Simulation summary

We ran DFT (r2SCAN) on SrAlTcO6 (P312) and found that its magnetic moment is 0.0 μ_B/atom. We ran a learned potential, harmonic, on a structure that the potential relaxed and DFT didn't on potassium fluoroselenite (Cm) and found that its frequency of the softest zone-centre optic mode with a machine-learning interatomic potential (negative when imaginary) is 39 1/cm, its ML-potential frequency of the top Gamma-point phonon excluding the LO shift is 892 1/cm, its phonon ω_min over cell-doubling q (ML potential, < 0 if imaginary) is -78 1/cm, its frequency of the most unstable phonon mode with a machine-learned interatomic potential (negative, or 0 if all modes are stable) is -78 1/cm and its highest phonon wavenumber calculated with a machine-learning force field is 938 1/cm. We ran r²SCAN+rVV10 on Sc2OCl2 (R-3m) (remark: the magnetic order is undecided) and found that its highest magnetic moment on any atom is 0.39 μB, its saturation magnetisation μ_0M_s is 0.11 T, its absolute spin polarisation at the Fermi level is 66 % and its energy of the lowest non-ferromagnetic order relative to the ferromagnetic state is 0.0 meV per magnetic atom. We ran DFT (r2SCAN) on YbMgS2 (R-3m) and found that its mean atomic volume is 20 Å^3/atom. We ran DFT (r2SCAN) on Ba3YSb2O9 (Immm) and found that its magnetic moment is 0.0 μ_B/atom. We ran DFT (r2SCAN) on Ca2CuZn2P3 (P6_3/mmc) and found that its magnetic moment is 0.0 μ_B/atom. When Rb2AuF (I4/mcm) is calculated with r²SCAN+rVV10, the formation energy from the elements is -1.5 eV atom⁻¹. When MoTe2O7 (Pmn21) is calculated with G0W0 with spin-orbit coupling, the calculated band gap Eg is 4.5 eV. We ran r²SCAN+rVV10 on MoOClF (Immm) and found that its minimum plasma energy over polarizations is 0.22 eV, its flat-surface solar absorptance is 60 %, its quasi-static Q_LSPR (−ε1/ε2) at 633 nm is 0.17 and its reflectivity at 633 nm is 43 %. When NaZn4AsTe3 (P63mc) is calculated with DFT (r2SCAN), the magnetic moment is 0.0 μ_B/atom. When CaSc3N4 (Pm-3m) is calculated with DFT (r2SCAN), the crystallographic density Dx is 3.96 g cm⁻³, the cohesive energy is 5.81 eV atom⁻¹ and the density of states at the Fermi level is 0.333 per eV per atom. We ran DFT (r2SCAN) on Hf5Ga3H (P6_3/mcm) and found that its formation energy from the elements is -0.5 eV atom⁻¹.